Task: estimate the HSE06 result for LiHg2TlSe2S2 (C2, monoclinic).
Answer: calculated band gap 1.05 eV

Q: What does r2SCAN+SOC give for HgZnSSe (R3m) (-1.5% biaxial strain in the (0001) plane)?
A: The volume is 23.7 Å³/atom.

Q: What does r2SCAN+rVV10 give for WPt5 (P4/mmm)?
A: The calculated band gap is 0.00 eV.

Q: What does vdW-DF-cx give for TiRuNiAl (P4mm, tetragonal)?
A: The volume is 13.3 Å³/atom.

Q: What does r2SCAN give for AuCrSe2 (R3m, rhombohedral)?
A: The density is 8.057 g/cm³, the mean distance to the nearest neighbour is 2.490 Å, the lattice constant a is 3.739 Å, the lattice constant c is 20.78 Å and the mean distance from the Au site to its 5 nearest neighbours is 2.805 Å.

Q: What does PET-MAD-S 1.6 (machine-learned potential) give for V4Nb (R-3m, rhombohedral)?
A: The lowest optical phonon at the zone centre (negative if imaginary) is 161.5 cm⁻¹.

Q: What does HSE06 give for GeSi2 (I-4m2, tetragonal) (+2.4% uniaxial deformation along [001], cell otherwise fixed)?
A: The calculated smallest direct gap is 1.311 eV.

Q: What does r2SCAN give for Zn4Pt2GaSi (P-6m2)?
A: The density of states within about 0.2 eV of the Fermi level is 0.145 states/eV per atom.

Q: What does PBEsol give for TiRuPt (P63/mmc) (remark: without LO-TO splitting)?
A: The highest zone-center phonon frequency is 266 cm-1.

Task: estimate the PBEsol result for SrPb2S3 (P-3m1, trigonal) (remark: doubtful).
Answer: mean electronic relative permittivity 9.428, mean lattice thermal conductivity at 300 K 1.626 W/(m K), lattice thermal conductivity across the c axis at 300 K 1.672 W/(m K), lattice thermal conductivity along the c axis at 300 K 1.533 W/(m K), mean lattice thermal conductivity at 300 K with a single isotope of each element 1.627 W/(m K) and long-wavelength refractive index (mean over directions) 3.071

Q: What does PBEsol give for Sc3CuO6 (P-1, triclinic)?
A: The density is 4.556 g/cm³, the mean distance to the nearest neighbour is 1.951 Å, the lattice constant a is 3.256 Å, the lattice constant b is 5.129 Å, the lattice constant c is 6.577 Å and the mean distance from the Sc site to its first shell of neighbours is 2.151 Å.

Task: estimate the HSE06 result for Sc2O3 (C2/m, monoclinic).
Answer: calculated band gap 5.54 eV
Measurements on Sc2O3 (Ia-3) find a band gap of 5.7 eV.